Within DFT (r2SCAN), Co3FeSi4 in R3 is found to have a volume of 10.7 Å³ per atom.

Within DFT (r2SCAN), Hg2O6Rb2Te in C2/m is found to have a volume of 17.5 Å³ per atom.